DFT results

crystal & symmetry & system & method & remark & cleaving energy [J/m²] \\
\hline
sodium hexachlorozirconate & R$\bar{3}$, #148 & free-standing 2D crystal, 4 ML & r²SCAN+D3(BJ) & - & 0.2 \\
ordered Hf$_{0.5}$Zr$_{0.5}$SeTe & Pm, #6 & free-standing 2D crystal, 4 ML & r²SCAN+D3(BJ) & - & 0.4 \\
FeC$_{6}$Sn$_{2}$N$_{6}$ & P$\bar{3}$, #147 & free-standing 2D crystal, 2 ML & r²SCAN+D3(BJ) & - & 0.4 \\
Ti$_{2}$PdS$_{6}$ & P$\bar{1}$, #2 & free-standing 2D crystal, 2 ML & rVV10 & - & 0.5 \\
Sr$_{2}$ZnO$_{2}$I$_{2}$ & I4/mmm, #139 & free-standing 2D crystal, 2 ML & MACE-MPA-0+D3(BJ) (machine-learned potential) & - & 0.3 \\
Ga2TeS & P-3m1 & sheet, 4 layers & HSE06+D3 & - & 0.2 \\
Ca2PbI6 & P-31m & sheet, 3 layers & r²SCAN+D3(BJ) & - & 0.2 \\
InSb$_{5}$Se$_{4}$Te$_{5}$ & Cm, #8 & free-standing 2D crystal, 2 ML & MACE-MPA-0+D3(BJ) (machine-learned potential) & - & 0.4 \\
ordered In$_{0.75}$Ga$_{0.25}$Se$_{0.75}$S$_{0.25}$ & Pmc2$_{1}$, #26 & free-standing 2D crystal, 2 ML & rVV10 & - & 0.3 \\
tungstenite (tungsten disulfide) & P6$_{3}$/mmc, #194 & free-standing 2D crystal, 2 ML & rev-vdW-DF2 & - & 0.4 \\
ScInS$_{3}$ & Cmc2$_{1}$, #36 & free-standing 2D crystal, 2 ML & LDA & - & 0.2 \\
NbS$_{2}$F$_{2}$ & P$\bar{1}$, #2 & free-standing 2D crystal, 2 ML & r²SCAN+D3(BJ)-ATM+SOC & - & 0.2 \\
KSnFBr$_{2}$ & P2$_{1}$/m, #11 & free-standing 2D crystal, 2 ML & HSE06+D3 & - & 0.2 \\
NbBSe & R$\bar{3}$m, #166 & free-standing 2D crystal, layer number N = 1 & r²SCAN+D3(BJ) & - & 0.5 \\
ZrTiSe4 & C2/m & sheet, 2 layers & rev-vdW-DF2 & - & 0.4 \\
FeWO$_{4}$Cl & P4/nmm, #129 & free-standing 2D crystal, layer number N = 1 & r²SCAN+rVV10 & not the ground state & 0.5 \\
Re$_2$SSe$_3$ & P-1 & freestanding sheet, 1 ML & rVV10 & - & 0.4 \\
zinc metastannate & R3m, #160 & free-standing 2D crystal, 2 ML & optPBE-vdW & - & 0.5 \\
Be$_{2}$H$_{3}$BO$_{5}$ & P1, #1 & free-standing 2D crystal, 2 ML & rVV10 & - & 2.8 \\
AgGaP$_{2}$Se$_{6}$ & P$\bar{3}$1c, #163 & free-standing 2D crystal, 2 ML & optPBE-vdW & - & 0.3 \\
FeCoPBr & Pmm2 & sheet, 1 layer & rev-vdW-DF2 & - & 0.5 \\
W5S7Se3 & Cm & sheet, 2 layers & r²SCAN+D3(BJ) & - & 0.5 \\
ordered WSe$_{1.5}$Te$_{0.5}$ & P2/m, #10 & free-standing 2D crystal, layer number N = 1 & LDA & - & 0.3 \\
ordered Hf$_{0.5}$Ti$_{0.5}$Se$_{1.5}$Te$_{0.5}$ & Pm, #6 & free-standing 2D crystal, 2 ML & r²SCAN+D3(BJ) & - & 0.4 \\